Computed values

| Crystal | Space group | Case | Functional | Remark | net magnetic moment of the simulation cell (spin only) [μB] | Highest spin magnetic moment among all atomic sites [μB] |
|---|---|---|---|---|---|---|
| MoSTe | P-6m2, No. 187 | Br substitutional on Te, 1/8 substitution | r2SCAN+D3(BJ) | doubtful: the moment doesn't fit the electron count, so bands are partly filled on this k-mesh | 0.501 | 0.097 |